rev-vdW-DF2 predicts that the reaction cyclo[C(C(C)(CH2))CCC(CH2)CHCH]* → cyclo[C(CH2)CCCCHCH]* + CH2CC* on Ru(10-15) has a length of the breaking C-C bond at the TS of 2.12 Å, an imaginary frequency of the transition state (magnitude, rigid slab) of 445 cm^-1, a transition-state net Bader charge of the adsorbate of -1.73 e and a change in forward activation energy on including zero-point energy of -0.08 eV.
r2SCAN ΔSCF on r2SCAN+rVV10 geometries gives a C atom (in a molecule with no bond to the surface; bonded to H, O and C) of intact adsorbed butanal on α-cristobalite SiO2(101) surface with 4.9 single silanol groups per nm² (at a coverage of 0.61/nm²) (remark: not checked against measurements; at best metastable, as a reacted form is lower) an initial-state part of the C 1s shift (relative to C bonded to H, O and C in gaseous butanal) of 1.27 eV.
r²SCAN predicts that wurtzite GaN co-doped with Ca (25% of cation sites) and Ta (12.5% of cation sites) (stress-free, Ga30Ca12Ta6N48 SQS supercell, one configuration, monodomain) (remark: the same calculation in r2SCAN+rVV10 missed its lab check) has a d31 piezoelectric coefficient of -3.2 pm/V and a d15 piezoelectric coefficient of -8.2 pm/V.
r2SCAN ΔSCF on r2SCAN+rVV10 geometries gives a P atom (bonded to 3 H, and to Ni of the surface) of intact adsorbed PH3 on bare, unpassivated (110) NiAl (at a coverage of 1.08/nm²) (remark: its lab check passed, but had no case like this) a BE(P 2p3/2) relative to the Fermi edge with single-line experimental calibration of 130.94 eV.